Calculated properties

TiN (space group Fm-3m), Pt replacing Ti at the metal-centered coherent twin boundary (cations on the twin plane), (111), | r²SCAN | platinum Bader net charge at the nearest site to the fault plane: 0.49 e | d_NN(Pt), site closest to fault plane: 2.066 Å | platinum Bader net charge away from the fault (bulk-like site): 0.14 e | Pt nearest-neighbour distance far from the fault plane: 1.93 Å | relaxation volume far from the fault: 6.9 Å³